- adsorbed Cl atom on the bare (0001) surface of ruthenium, surface coverage 0.99 /nm²: r²SCAN+rVV10 adsorption-induced deformation energy of the surface 0.04 eV, interaction energy of adsorbate and substrate frozen in their adsorbed geometries -4.21 eV, nonlocal dispersion component of E_ads -0.20 eV, zero-point energy change upon adsorption (ΔZPE) 0.03 eV, harmonic wavenumber of the highest-frequency adsorbate mode 272 cm⁻¹
- ClF₃ adsorbed on Si-CH₃-terminated a-SiO₂ (4.1 Si-CH₃ nm⁻²), molecular adsorption, coverage 0.69 nm⁻²: r²SCAN+rVV10 (remark: one small patch, and a learned potential made the glass; at best metastable, as a reacted form is lower in r2SCAN+rVV10) adsorption-induced deformation energy of the surface 0.03 eV, energy cost of distorting the adsorbate from its free geometry to its adsorbed geometry 0.01 eV, interaction energy of adsorbate and substrate frozen in their adsorbed geometries -0.56 eV, nonlocal dispersion component of E_ads -0.27 eV, zero-point energy change upon adsorption (ΔZPE) 0.02 eV, harmonic wavenumber of the highest-frequency adsorbate mode 719 cm⁻¹
- phenol adsorbed on bare Ir(111), molecular adsorption, coverage 0.98 nm⁻²: r²SCAN+rVV10 adsorption-induced deformation energy of the surface 0.40 eV, energy cost of distorting the adsorbate from its free geometry to its adsorbed geometry 1.98 eV, interaction energy of adsorbate and substrate frozen in their adsorbed geometries -4.87 eV, nonlocal dispersion component of E_ads -0.84 eV
- trimethylindium (TMI) on pristine Cu₂O(111), molecular adsorption, coverage 0.81 nm⁻²: r²SCAN+rVV10 (remark: partly dissociated, with a bond stretched by over 18%; the surface is metastable, as it has a lower form) adsorption-induced deformation energy of the surface 0.59 eV, energy cost of distorting the adsorbate from its free geometry to its adsorbed geometry 1.78 eV, interaction energy of adsorbate and substrate frozen in their adsorbed geometries -4.61 eV, nonlocal dispersion component of E_ads -0.46 eV
- ClF₃ on amorphous InGaZnO₄ with 6.9 OH/nm², molecular adsorption, coverage 0.86 nm⁻²: r²SCAN+rVV10 (remark: one small patch, and a learned potential made the glass; the surface is metastable, as it has a lower form; at best metastable, as a reacted form is lower in r2SCAN+rVV10) adsorption-induced deformation energy of the surface 0.38 eV, energy cost of distorting the adsorbate from its free geometry to its adsorbed geometry 0.32 eV, interaction energy of adsorbate and substrate frozen in their adsorbed geometries -1.98 eV, nonlocal dispersion component of E_ads -0.29 eV, zero-point energy change upon adsorption (ΔZPE) 0.02 eV, harmonic wavenumber of the highest-frequency adsorbate mode 613 cm⁻¹
- SiH2 adsorbed on hydroxylated anatase TiO2(001), with 4.7 terminal OH per nm², coverage 0.78 per nm², intact: r²SCAN+rVV10 (remark: the gap nearly closes, so it's sensitive to the cell and method; the real surface's reconstruction is left out; a bond of the surface opens) adsorption-induced deformation energy of the surface 4.57 eV, energy cost of distorting the adsorbate from its free geometry to its adsorbed geometry 0.26 eV, interaction energy of adsorbate and substrate frozen in their adsorbed geometries -9.20 eV, nonlocal dispersion component of E_ads -0.17 eV, zero-point energy change upon adsorption (ΔZPE) 0.23 eV, harmonic wavenumber of the highest-frequency adsorbate mode 2209 cm⁻¹
- Hf(OtBu)4 adsorbed on hydroxylated α-Al2O3(0001), with 15.3 bridging OH per nm², molecular adsorption, coverage 0.73 nm⁻²: r²SCAN+rVV10 adsorption-induced deformation energy of the surface 0.01 eV, energy cost of distorting the adsorbate from its free geometry to its adsorbed geometry 0.03 eV, interaction energy of adsorbate and substrate frozen in their adsorbed geometries -1.11 eV, nonlocal dispersion component of E_ads -0.81 eV
- MoO₂Cl₂ on the 2×1 Si(100) surface, each dimer half OH- and half H-terminated, with the OH ends all on one side of the row, molecular adsorption, coverage 0.85 nm⁻²: r²SCAN+rVV10 (remark: at best metastable, as a reacted form is lower in r2SCAN+rVV10) adsorption-induced deformation energy of the surface 0.14 eV, energy cost of distorting the adsorbate from its free geometry to its adsorbed geometry 0.58 eV, interaction energy of adsorbate and substrate frozen in their adsorbed geometries -1.67 eV, nonlocal dispersion component of E_ads -0.37 eV, zero-point energy change upon adsorption (ΔZPE) 0.02 eV, harmonic wavenumber of the highest-frequency adsorbate mode 981 cm⁻¹
- MoF₆ adsorbed on hydroxylated monoclinic HfO₂(1̄11), with 2.3 terminal OH, 2.3 bridging OH and 2.3 H₂O per nm², molecular adsorption, coverage 0.76 nm⁻²: r²SCAN+rVV10 (remark: a bond of the surface opens) adsorption-induced deformation energy of the surface 2.61 eV, energy cost of distorting the adsorbate from its free geometry to its adsorbed geometry 4.54 eV, interaction energy of adsorbate and substrate frozen in their adsorbed geometries -9.82 eV, nonlocal dispersion component of E_ads -0.60 eV
- atomic Cl adsorbed on hydroxylated bixbyite Y2O3(111), with 3.1 bridging OH per nm², surface coverage 0.52 /nm²: r²SCAN+rVV10 (remark: the gap nearly closes, so it's sensitive to the cell and method) adsorption-induced deformation energy of the surface 1.19 eV, interaction energy of adsorbate and substrate frozen in their adsorbed geometries -3.62 eV, nonlocal dispersion component of E_ads -0.16 eV, zero-point energy change upon adsorption (ΔZPE) 0.02 eV, harmonic wavenumber of the highest-frequency adsorbate mode 156 cm⁻¹
- H₂S on θ-TaN(0001) with a full NH layer in place of the next N layer, molecular adsorption, coverage 1.12 nm⁻²: r²SCAN+rVV10 (remark: an idealized termination) adsorption-induced deformation energy of the surface 0.03 eV, energy cost of distorting the adsorbate from its free geometry to its adsorbed geometry 0.00 eV, interaction energy of adsorbate and substrate frozen in their adsorbed geometries -0.29 eV, nonlocal dispersion component of E_ads -0.15 eV, zero-point energy change upon adsorption (ΔZPE) 0.04 eV, harmonic wavenumber of the highest-frequency adsorbate mode 2695 cm⁻¹
- Sn(NMe2)4 adsorbed on bare Cu(111), molecular adsorption, coverage 0.67 nm⁻²: r²SCAN+rVV10 (remark: partly dissociated, with a bond stretched by over 18%; at best metastable, as a reacted form is lower in r2SCAN+rVV10) adsorption-induced deformation energy of the surface 0.20 eV, energy cost of distorting the adsorbate from its free geometry to its adsorbed geometry 2.62 eV, interaction energy of adsorbate and substrate frozen in their adsorbed geometries -5.32 eV, nonlocal dispersion component of E_ads -1.17 eV
- SiH4 adsorbed on bare In0.5Ga0.5As(110), coverage 0.69 per nm², intact: r²SCAN+rVV10 (remark: the alloy is an ordered stand-in) adsorption-induced deformation energy of the surface 0.01 eV, energy cost of distorting the adsorbate from its free geometry to its adsorbed geometry 0.01 eV, interaction energy of adsorbate and substrate frozen in their adsorbed geometries -0.37 eV, nonlocal dispersion component of E_ads -0.16 eV, zero-point energy change upon adsorption (ΔZPE) 0.03 eV, harmonic wavenumber of the highest-frequency adsorbate mode 2253 cm⁻¹
- PhNH2 on bare Rh(111), molecular adsorption, coverage 1.01 nm⁻²: r²SCAN+rVV10 adsorption-induced deformation energy of the surface 0.32 eV, energy cost of distorting the adsorbate from its free geometry to its adsorbed geometry 1.42 eV, interaction energy of adsorbate and substrate frozen in their adsorbed geometries -5.06 eV, nonlocal dispersion component of E_ads -0.85 eV
- SiI₄ on an isolated monolayer of MoS₂, molecular adsorption, coverage 0.72 nm⁻²: r²SCAN+rVV10 adsorption-induced deformation energy of the surface 0.00 eV, energy cost of distorting the adsorbate from its free geometry to its adsorbed geometry 0.00 eV, interaction energy of adsorbate and substrate frozen in their adsorbed geometries -0.55 eV, nonlocal dispersion component of E_ads -0.44 eV, zero-point energy change upon adsorption (ΔZPE) 0.01 eV, harmonic wavenumber of the highest-frequency adsorbate mode 407 cm⁻¹
- SiH2Cl2 adsorbed on β-Si3N4(0001) with 6.0 OH and 6.0 NH per nm², coverage 0.67 per nm², intact: r²SCAN+rVV10 (remark: the surface is metastable, as it has a lower form) adsorption-induced deformation energy of the surface 0.01 eV, energy cost of distorting the adsorbate from its free geometry to its adsorbed geometry 0.01 eV, interaction energy of adsorbate and substrate frozen in their adsorbed geometries -0.44 eV, nonlocal dispersion component of E_ads -0.28 eV, zero-point energy change upon adsorption (ΔZPE) 0.03 eV, harmonic wavenumber of the highest-frequency adsorbate mode 2284 cm⁻¹